{"formula": "ordered KCuS0.5Se0.5", "sg": "Amm2", "xc": "PBEsol", "G_Hill [GPa]": 9.08, "Young's modulus (Voigt–Reuss–Hill average) [GPa]": 23.55, "νH": 0.296, "polycrystalline longitudinal sound velocity [km/s]": 3.170, "speed of sound (shear waves, polycrystal) [km/s]": 1.706}
{"formula": "Rb2SCl6", "sg": "Fm-3m", "xc": "LDA", "remark": "without LO-TO splitting", "highest Γ-point phonon frequency [cm-1]": 360}
{"formula": "InMg2AgO4", "sg": "I-42m", "xc": "HISS", "computed lowest direct bandgap [eV]": 2.931}
{"formula": "SnIrScMg", "sg": "F-43m", "xc": "PBEsol", "computed lowest direct bandgap [eV]": 0.897}
{"formula": "indium vanadate", "sg": "I4_1/a", "xc": "GW (G₀W₀@r²SCAN)", "computed lowest direct bandgap [eV]": 3.302}
{"formula": "In3Co2Ti3", "sg": "P-62m", "xc": "MACE-MPA-0 (machine-learned potential)", "compression modulus [GPa]": 122}
{"formula": "A15 SnMo3", "sg": "Pm-3n", "case": "-1.6% biaxial strain in the (110) plane", "xc": "PET-MAD-S 1.6 (machine-learned potential)", "E(ε) − E(0) [meV atom⁻¹]": 9.844, "average in-plane stress (tensile positive) [GPa]": -6.061}
{"formula": "PdIrO4", "sg": "Cmmm", "case": "+2.25% biaxial strain in the (001) plane, other dimensions held", "xc": "r2SCAN", "remark": "without LO-TO splitting", "highest Γ-point phonon frequency [cm-1]": 661}